CoSi₂ (Fm3̄m), (111) cleavage with Sn replacing Si atoms at the fracture plane, CaF2-type structure, Sn areal density 2.05 nm⁻² or 1 per 4 in-plane primitive cells, neutral supercell, cut between layers spaced 1.53 Å, Si outermost on both faces by r²SCAN+rVV10 on r²SCAN geometries (remark: not checked against measurements) => change in the relaxed work of separation per Sn atom (its segregation energy from the crystal to the new surface, negative if it embrittles) -1.81 eV, relative change in the relaxed work of separation (from the pure crystal's) -15.4 %, relaxed work of separation (both faces together) 3.25 J/m²
Fe (Im-3m), cleavage through a sheet of Sn on Fe sites in the (100) plane, 3.22 Sn per nm² or 1 per 4 primitive cells of the plane, neutral cell, cut between atomic planes 1.39 Å apart by r²SCAN on rescaled PBEsol geometries (remark: the same calculation in PBEsol missed its lab check) => change in the relaxed work of separation per Sn atom (its segregation energy from the crystal to the new surface, negative if it embrittles) -1.81 eV, relative change in the relaxed work of separation (from the pure crystal's) -18.5 %